{"compound": "trigonal Mn4Co4Ni", "space_group": "P-3m1", "system": "(10-11) facet", "method": "DFT-r2SCAN", "surface energy [J/m^2]": 1.9}